Simulation summary

initially bare Ag(100), after adsorbing 3.0 F per nm², 1.33 nm² cell
functional: r²SCAN+rVV10
remark: from a provisional projection
⟨ICOHP⟩ of F–Ag bonds, added F bound to 4 Ag: -0.58 eV
ICOBI_avg (F–Ag) for added F with 4 F–Ag bonds: 0.08